Simulation summary

r2SCAN+SOC run on rhombohedral Sc2PTe2 [R-3m], isolated sheet, 3 monolayers finished: calculated band gap = 0.0 eV
HSE06 run on TiAu, (100)-oriented film, slab thickness of about 14 Å finished: calculated band gap = 0.0 eV
PBEsol run on cubic Ti6CSb2 (111) [Fm-3m], 4.8 Å thick film finished: calculated band gap = 0.0 eV
HSE06 run on triclinic silica [P1] finished: calculated band gap = 7.6 eV; vs experimental value: SiO2 (phase not stated): band gap 9.0 eV (indirect)
HSE06 run on monoclinic AgVF6 (100) [C2/m], 3.9 Å thick film finished: calculated band gap = 2.2 eV
HSE06 run on monoclinic Ge3Se4 (010) [C2/m], 3.7 Å thick film finished: calculated band gap = 0.0 eV
LC-ωPBE run on rhombohedral CdPb3Ta4O14 [R-3m] finished: calculated band gap = 8.1 eV
PBEsol run on monoclinic ordered Mg2Si0.75Ge0.25O4 [Pm] finished: calculated band gap = 4.3 eV